Computed values

Bi2ZrLu in P-3m1; r2SCAN+rVV10; crystallographic density D_x 10.05 g/cm³; E_hull (compound itself excluded from the hull) 58 meV/atom; E_coh per atom 4.58 eV atom⁻¹; density of states at the Fermi energy 0.46 per eV per atom
W35C37 in Cm, hydrogen in an interstitial position (H_i); r²SCAN; H–host binding energy for a single guest atom 1.11 eV; volume occupied by a single inserted H atom 0.3 Å^3; change in total magnetization of the cell upon insertion of one H atom 0.00 μ_B
Co2FeGa in Fm-3m, (110) surface, slab: large; RPBE; C adsorption energy (RPBE) 1.57 eV; O adsorption energy (RPBE) -0.24 eV; RPBE adsorption energy difference E_ads(C) − E_ads(O) 1.81 eV
Al2Ca3Ge3O12 garnet; GGA-PBEsol; atomic volume 11.1 A^3/atom